First-principles data

Task: estimate the HSEsol result for a sheet of InSbSeTe2 (on the lattice of BiSbSeTe2).
Answer: theoretical smallest direct gap 1.156 eV

Q: What does DFT-r2SCAN give for InGaAlP3 (space group P3m1)?
A: The theoretical smallest direct gap is 1.553 eV.